PBE+D4 run on rhombohedral ordered CdSe0.5Te0.5 [R3m] finished: V/N = 31.5 Å^3/atom
MACE-MPA-0 (machine-learned potential) run on PdSe [P42/m] finished: bulk modulus B0 = 87 GPa
MACE-MPA-0 (machine-learned potential) run on cubic O3SnSr [Pm-3m] finished: bulk modulus B0 = 140 GPa
PBE run on CuPt-ordered GaAs0.5Sb0.5 [R3m], -1.5% strain applied along the [0001] axis finished: V/N = 27.2 Å^3/atom
LDA run on cubic CoLa2O6Ru [Fm-3m] finished: V/N = 11.3 Å^3/atom
PET-OMAD-S+D3(BJ) (machine-learned potential) run on tetragonal CaSc2Si2 [P4mm] finished: ΔEf = -0.21 eV per atom
PBE run on tetragonal Ag2GePbSe4 [I-4] finished: lattice parameter along the a axis = 6.138 Å, cell parameter along the c axis = 12.61 Å, density ρ = 5.672 g/cm^3, ⟨dNN⟩ = 2.559 Å, distance from silver to the closest atom in its first coordination shell = 2.673 Å, d_max from Ag to its first coordination shell = 2.724 Å
r2SCAN+D3(BJ) run on InGa7Se8 [P3m1], +2.4% shear strain between [1-100] and [0001] finished: hole effective mass (harmonic mean over directions) = 0.314 m₀, energy relative to the unstrained structure = 0.443 meV atom⁻¹, shearing stress = 0.229 GPa